DFT results

r²SCAN run on V2N [P-31m], In incorporated on the vanadium sublattice finished: QTAIM atomic charge q(In) = 0.35 e, μ(In) = 0 Bohr magnetons, Ω_rel = 8.2 Å³, nearest In–N separation = 2.20 angstrom, nearest In–V separation = 2.71 angstrom
r²SCAN run on ScAl [Pm-3m], In incorporated on the Al sublattice finished: QTAIM atomic charge q(In) = -1.36 e, μ(In) = 0 Bohr magnetons, Ω_rel = 6.8 Å³, nearest In–Sc separation = 2.96 angstrom, nearest In–Al separation = 3.37 angstrom
r²SCAN run on VN [P-6m2], vacancy-assisted In migration, begun from In on an N site and an N vacancy, lowest pair configuration with In relocated to an V site (remark: a structure wasn't relaxed in its final electronic state) finished: Bader charge on In at the saddle point = -0.29 e, μ(In) at the transition state = 0.02 Bohr magnetons, defect relaxation volume in the saddle-point configuration = 22.6 Å³, shortest In-N interatomic distance at the saddle point = 2.30 angstrom, shortest In-V interatomic distance at the saddle point = 2.30 angstrom